Calculated properties

amorphous mixed oxide of indium, gallium and zinc in the atomic proportions 1:3:2, 11 non-hydroxyl O atoms (those within 4 Å of the defect) at interstitial H (charge -1; as a hydroxyl; nearest metals Zn at 2.4 Å, Zn at 2.4 Å, Zn at 2.4 Å, Ga at 2.6 Å and In at 2.7 Å); DFT-r2SCAN (remark: not checked against measurements; a learned potential made the glass; metals trap two of the electrons, and in HSE06 such forms are almost never as stable as charge +1; includes a lasting rearrangement of the glass; without the cell's charged background, about 0.2 eV higher per unit of positive charge); initial-state contribution to the mean oxygen 1s binding-energy shift from the same atoms in the absence of the defect -0.13 eV
adsorbed Zn(C2H5)2 splitting into adsorbed Zn(C2H5) and C2H5 on Mo(110) predosed with 2.3 (Cp) per nm², supercell area of 1.75 nm²; harmonic transition-state theory on r2SCAN+rVV10//rev-vdW-DF2 (remark: the same calculation in rev-vdW-DF2 missed its lab check on clean surfaces' barriers; no saddle was found on the path; may be too fast, as any rise to the separated fragments isn't counted); log10 k_fwd (s⁻¹) at 200 °C 13.0; log10 k_fwd (s⁻¹) at 300 °C 13.1; log10 k_fwd (s⁻¹) at 400 °C 13.1; log10(reaction probability per collision from the gas) at 300 °C, site blocking by the layer ignored 0.0
RuAl (Pm-3m, #221), vacancy-mediated migration of beryllium, Al-site substitutional–vacancy pair, vacancy also on the Al site; PBEsol on r2SCAN geometries (remark: not checked against measurements; the vacancy wasn't relaxed in its final electronic state; in the lowest pair an atom of Ru has filled the Al vacancy and left its own site empty); binding energy of the solute–vacancy pair (positive values mean binding) 0.05 eV
hexagonal La2O3, chromium substituting for lanthanum (Cr_La), total magnetic moment 3 μB for q = 0 and 4 μB for q = -1; DFT-r2SCAN (remark: the carrier changes its orbital on the way; one vibration describes it poorly; from an extrapolated curve; such barriers missed their lab check, and real ones can be far lower); Eb,n (classical, CC diagram, q = 0 before capture) 0.00 eV
amorphous In-Zn mixed oxide with a molar In-to-Zn ratio of 2:1, In atom (bonded to 6 O at 2.12 to 2.26 Å), pristine structure from quench run 4; LAK on r2SCAN geometries (remark: such values missed their lab check, which had only other elements; a learned potential made the glass); QCC C_Q for In-115 124 MHz
bare m-HfO2(-111) surface, Br atom (bonded to 2 Hf of the surface) of reacted Br2 (split into Br (on Hf) and Br (on O)), 0.76 nm⁻² coverage; PBEsol ΔSCF on r2SCAN+rVV10 geometries (remark: not checked against measurements; other products may be lower); Br 3d5/2 core-level shift with respect to Br bound to another Br in gaseous Br2 -3.69 eV
CO2(ads) → CO(ads) + O(ads) on Si-terminated Mo3Si(110) at an O precoverage of 17.0 nm⁻², supercell area of 1.35 nm²; harmonic transition-state theory on r2SCAN+rVV10//rev-vdW-DF2 (remark: the same calculation in rev-vdW-DF2 missed its lab check on clean surfaces' barriers; the surface itself rearranges; the layer rearranges into a lower form than its reference; an adsorbed state may be short-lived; the layer has a lower arrangement that the search missed; counts from the reactant's rearranged layer; the top may be too high, as its layer is in a higher form than the reactant's; the search may have missed a lower arrangement of the layer; may include a further rebuilding of the surface); log10 k_fwd (s⁻¹) at 200 °C -5.6; log10 k_fwd (s⁻¹) at 300 °C -2.4; log10 k_fwd (s⁻¹) at 400 °C -0.2
thermal TiAl ALD on the Al-terminated (110) face of γ-TiAl with Ti(CH3)Cl3 as the first reactant, Al(CH3)3 as the second and H2 as the third, doses: 10 Pa for 2 s then 100 Pa for 10 s then 100 Pa for 10 s, with 5 s purges; a mean-field microkinetic model on RPBE//rev-vdW-DF2 (worse than guessing on published processes) (remark: this model missed its lab check; growth from the precursor alone may be false; the model has no sink for the precursor's carbon, so any that stays limits growth; saturation is unsure, as dense layers rebuild the surface; the cycles deposit an excess of the co-reactant's metal, with solid C favoured; the co-reactant alone keeps depositing its own metal; the precursor alone deposits more if its residues can form a compound; not yet steady); net per-cycle Al growth at 400 °C 1.4 atoms/nm²
H_i in the interfacial region of HfO2 on Si(001), 0.1 Å into the amorphous HfO2 from interface 2, the lower (001) face of Si against HfO2, bonded to 2 Si at charge +1, bonded to 1 Si at charge -1; DFT-HSE06 (remark: one site in one model; a metastable level; its rebonding leaves an atom further out short of a bond; this method missed its lab check); Fermi energy relative to the Si VBM at which charge states +1 and 0 are equally stable 0.70 eV; Ec − E(+1/0), Si 0.42 eV; Et − Ev (+1/0), a-HfO2 3.57 eV; trap depth below the conduction band of amorphous HfO2, +1/0 transition 1.98 eV; Fermi energy relative to the Si VBM at which charge states 0 and -1 are equally stable 0.16 eV; Ec − E(0/-1), Si 0.97 eV
clean TiN(100) surface, ordered monolayer of the sulfonic acid C10H5F17O3S (R-SO3H → RSO3* + ½ H2, R = 1H,1H,2H,2H-perfluorodecyl), surface density 3.74 molecules per nm², 2 in each cell; optB88-vdW on rev-vdW-DF2 geometries (remark: not checked against measurements; noisy by about 0.05 eV); work function of the bare surface 3.19 eV
wurtzite AlN (P6_3mc, #186), vacancy–yttrium complex (V_N–Y_Al), charge-state-specific ground-state geometry; DD-r2SCAN (remark: not checked against measurements); lowest principal value of the elastic dipole tensor for q = +1, EF = E_VBM (positive = expansive) 9.0 eV; middle principal elastic dipole moment at charge +1, Fermi level at VBM (sign convention: positive expands the crystal) 12.3 eV; most positive principal value of the elastic dipole tensor for charge state +1, Fermi level pinned at the VBM (positive for an expansive defect) 16.4 eV
dissociation of adsorbed RuOF4 into adsorbed RuF4 and O on H-precovered Ru(0001) (11.8 H atoms per nm²), supercell area of 1.02 nm²; rev-vdW-DF2 (remark: this method missed its lab check on clean surfaces' barriers); energy barrier for the surface reaction from the adsorbed initial state 0.36 eV; apparent activation energy relative to the gas-phase reactant -2.69 eV; transition-state destabilisation relative to the clean surface, both energies referenced to the gas (positive = less stable) 1.86 eV